Calculated properties

Task: estimate the r2SCAN+rVV10 result for Pd2S3 in Pmmn, #59.
Answer: density 4.84 g/cm³, energy above competing phases 88 meV/atom and cohesive energy 3.91 eV/atom

Q: What does r2SCAN give for HfFeP in Pnma?
A: The density is 10.46 g/cm³, the energy above competing phases is 19 meV/atom, the cohesive energy is 5.76 eV/atom and the states at Fermi level is 0.39 per eV per atom.

Task: estimate the r2SCAN result for Hf3Zr7TlC9Sb in P3m1, #156.
Answer: density 8.75 g/cm³, energy above competing phases 44 meV/atom, cohesive energy 7.21 eV/atom and states at Fermi level 0.27 per eV per atom

Task: estimate the PBEsol result for Mg2TaN3 in P21/c, #14.
Answer: density 7.27 g/cm³ and energy above competing phases -164 meV/atom

Q: What does r2SCAN+rVV10 give for CaGeAs in P21/m?
A: The density is 3.93 g/cm³, the cohesive energy is 3.87 eV/atom and the states at Fermi level is 0.054 per eV per atom.

Q: What does r2SCAN+rVV10 give for Ba4Ti2O7(O2) in P4/nmm, #129?
A: The density is 5.91 g/cm³, the energy above competing phases is 18 meV/atom and the cohesive energy is 6.10 eV/atom.

Q: What does r2SCAN+rVV10 give for Hg2CdZnTe4 in I-42m, #121?
A: The density is 6.88 g/cm³, the energy above competing phases is 6 meV/atom and the cohesive energy is 2.15 eV/atom.

Q: What does r2SCAN give for LaRhSi3 in I4mm, #107?
A: The density is 6.01 g/cm³, the energy above competing phases is -58 meV/atom, the cohesive energy is 5.54 eV/atom and the states at Fermi level is 0.36 per eV per atom.

Q: What does r2SCAN+U give for Bi2Mg14Th2O21 in C2/m, #12?
A: The density is 5.86 g/cm³ and the energy above competing phases is 50 meV/atom.

Q: What does BEEF-vdW give for Pt4ZnSn7 in P-43m, #215?
A: The density is 10.00 g/cm³, the energy above competing phases is 1 meV/atom and the states at Fermi level is 0.32 per eV per atom.

Task: estimate the r2SCAN result for ordered Sr0.2Ca0.8O in C2/m, #12.
Answer: density 3.77 g/cm³, energy above competing phases 20 meV/atom and cohesive energy 5.58 eV/atom

Q: What does r2SCAN give for La2Mo3S12 in P-421m, #113?
A: The density is 2.86 g/cm³, the energy above competing phases is 344 meV/atom and the cohesive energy is 4.47 eV/atom.

Task: estimate the r2SCAN+rVV10 result for GaTaW8Se3S15 in P-3m1, #164.
Answer: density 7.12 g/cm³, energy above competing phases 46 meV/atom and cohesive energy 5.59 eV/atom

Q: What does r2SCAN+rVV10 give for irarsite (IrAsS) in P213, #198?
A: The density is 10.22 g/cm³, the energy above competing phases is 5 meV/atom and the cohesive energy is 5.29 eV/atom.
When IrAsS (pyrite-type derivative) is measured, the density is 10.23 g/cm³ (298 K, X-ray density).

Task: estimate the r2SCAN result for Ti36N43 in R3, #146.
Answer: density 4.81 g/cm³, energy above competing phases 44 meV/atom, cohesive energy 6.51 eV/atom and states at Fermi level 0.25 per eV per atom

Task: estimate the r2SCAN result for NaMg2Ti2Nb6N11 in R-3m, #166.
Answer: density 6.32 g/cm³, energy above competing phases 66 meV/atom, cohesive energy 6.14 eV/atom and states at Fermi level 0.35 per eV per atom

Q: What does r2SCAN+U give for Nd3Cu2GeTaTe4S3O28 in P1, #1?
A: The density is 5.39 g/cm³.

Task: estimate the r2SCAN result for Hf4C3Sb2 in P-3m1, #164 (no spin).
Answer: density 10.42 g/cm³, cohesive energy 6.81 eV/atom and states at Fermi level 0.152 per eV per atom

Task: estimate the r2SCAN result for Ba3(BO3)2 in R-3c, #167.
Answer: density 4.98 g/cm³, energy above competing phases 7 meV/atom and cohesive energy 6.25 eV/atom

Task: estimate the r2SCAN result for TiP in P63/mmc, #194.
Answer: density 4.23 g/cm³, energy above competing phases -178 meV/atom, cohesive energy 5.35 eV/atom and states at Fermi level 0.39 per eV per atom
In the lab, it shows a density of 4.269 g/cm³ (X-ray).

Task: estimate the r2SCAN result for ZnAl2SiN4 in Cmc21, #36.
Answer: density 4.09 g/cm³ and cohesive energy 5.33 eV/atom

Q: What does r2SCAN give for BeGaSiBN4 in I-4, #82?
A: The density is 4.33 g/cm³, the energy above competing phases is 129 meV/atom and the cohesive energy is 5.64 eV/atom.

Q: What does r2SCAN give for Ni3CoO6 in Pc, #7?
A: The density is 6.24 g/cm³, the energy above competing phases is 6 meV/atom and the cohesive energy is 4.71 eV/atom.

Task: estimate the r2SCAN+U result for Cr2MoO6 in Pbcn, #60.
Answer: density 5.37 g/cm³ and energy above competing phases 27 meV/atom

Q: What does r2SCAN+rVV10 give for Lu6PtCl10 in P-1?
A: The density is 6.00 g/cm³, the energy above competing phases is 58 meV/atom and the cohesive energy is 4.90 eV/atom.

Task: estimate the r2SCAN result for Ta3In2C2 in P-3m1, #164.
Answer: density 12.12 g/cm³, cohesive energy 6.76 eV/atom and states at Fermi level 0.27 per eV per atom

Task: estimate the r2SCAN+rVV10 result for ScOF in R-3m.
Answer: density 4.13 g/cm³, energy above competing phases 67 meV/atom and cohesive energy 6.71 eV/atom

Q: What does r2SCAN give for CoHf3Te6 in R-3, #148?
A: The density is 8.33 g/cm³, the energy above competing phases is 98 meV/atom, the cohesive energy is 4.54 eV/atom and the states at Fermi level is 0.36 per eV per atom.

Task: estimate the r2SCAN result for ordered Hf1.5Ti0.5O3 in Cmm2, #35.
Answer: density 10.64 g/cm³, cohesive energy 7.36 eV/atom and states at Fermi level 0.034 per eV per atom

Q: What does r2SCAN give for Au2SnWO6 in C2?
A: The density is 8.21 g/cm³, the energy above competing phases is 181 meV/atom and the cohesive energy is 4.84 eV/atom.

Task: estimate the r2SCAN result for NaBa3SrSiS4 in I-4, #82.
Answer: density 3.71 g/cm³, energy above competing phases 44 meV/atom and cohesive energy 4.47 eV/atom

Q: What does PBEsol give for RhAl2 in I4/mmm, #139?
A: The density is 6.24 g/cm³, the energy above competing phases is 38 meV/atom and the states at Fermi level is 0.28 per eV per atom.